compound	space group	functional	result
Rb3CaMn2Br9	P-3m1	r²SCAN+U+rVV10	mean electron mass 0.81 m_e
Mg2AuGa8	P4/mmm	r²SCAN	electrons per atom (filled shells, Au 5d) 9.5; band centre from the Fermi level (filled shells, Au 5d) -5.85 eV; electrons per atom (filled shells, Ga 4s) 1.3; band centre from the Fermi level (filled shells, Ga 4s) -5.93 eV; electrons per atom (filled shells, Ga 4p) 2.2; band centre from the Fermi level (filled shells, Ga 4p) -4.01 eV
CuInGeS4	I-4	HSE	calculated band gap 2.4 eV
SrAg9Al2	I4_1/amd	r²SCAN	colour CIELAB (L*) 93; colour CIELAB (a*) 0.00; colour CIELAB (b*) 6; colour CIELAB (C*) 6
Ca2Pt2O7	Fd-3m	r²SCAN	mean Bader charge (Ca) 1.60 e; mean Bader charge (Pt) 1.84 e; mean Bader charge (O) -0.98 e
KAgF5	C2/m	r²SCAN	net moment 0.0 μB/atom
Sr2I3Cl	C2/m	r²SCAN+rVV10	calculated least direct gap 4.12 eV; calculated band gap with spin-orbit coupling 3.85 eV
MgMn2S4	I4_1/amd	r²SCAN	mean Bader charge (Mg) 1.67 e; mean Bader charge (Mn) 1.37 e; mean Bader charge (S) -1.10 e